Crystal  Case  Method  Remark  ¹⁷O NMR quadrupolar coupling parameter C_Q [MHz]  Quadrupole asymmetry parameter η
reduced-density amorphous InGaZnO4 (ρ = 4.75 g cm⁻³)  O atom (bonded to 2 In and 1 Ga at 1.86 to 2.13 Å), non-defective cell, melt-quench realization 8  r2SCAN  such values missed their lab check; a learned potential made the glass  4.83  0.14